Simulation summary

Within r2SCAN+U, palladium vanadium oxide (PdV2O6) (P42/mnm) is found to have a B0 of 249 GPa.